Calculations on S4VW2 in C2/m with DFT (r2SCAN) yield a density of states within about 0.2 eV of the Fermi energy of 0.294 states/eV per atom, a spin polarization around the Fermi energy of 12.64 % and a maximum local spin moment of 2.357 μB.
With optB86b-vdW, we obtain for In3Nb in I4/mmm a density of states within about 0.2 eV of the Fermi energy of 0.225 states/eV per atom and an average Fermi velocity of 2.822 10⁵ m/s.
With WC, we obtain for MoGeSi in I4mm a density of states within about 0.2 eV of the Fermi energy of 0.124 states/eV per atom.
Calculations on BaCuIrNi in R3m with HSE12+SOC yield a density of states within about 0.2 eV of the Fermi energy of 0.243 states/eV per atom and an average Fermi velocity of 6.385 10⁵ m/s.
Calculations on Zr2CO in R-3m (+1% uniaxial strain along [0001]) with HISS+SOC yield a density of states within about 0.2 eV of the Fermi energy of 0.215 states/eV per atom, an average Fermi velocity of 7.652 10⁵ m/s, a ΔE vs. the undeformed cell of 1.257 meV atom⁻¹ and an applied uniaxial stress (σ > 0 for tension) of 3.211 GPa.
With DFT (r2SCAN), we obtain for Co2Ge2STe3 in R3m (constrained to the Sn2Ge2STe3 lattice) a density of states within about 0.2 eV of the Fermi energy of 0.405 states/eV per atom, a spin polarization around the Fermi energy of -48.73 % and a maximum local spin moment of 1.622 μB.
With optB88-vdW, we obtain for SeTeW in C2/m a density of states within about 0.2 eV of the Fermi energy of 0.261 states/eV per atom.
With optB88-vdW, we obtain for Nb3Ta in Cmcm a density of states within about 0.2 eV of the Fermi energy of 1.504 states/eV per atom.